{"formula": "a free-standing (001) film of 6 cation layers cut from polar orthorhombic (Pca21) HfO2", "case": "polar axis c, with 2 NH3 taken up on each face per 26 Å² cell, faces named by its polarization as cut", "xc": "r²SCAN+rVV10", "remark": "not checked against measurements", "ΔE_bulk of the parent phase relative to the m-phase (P21/c) [meV per cation]": 44.8}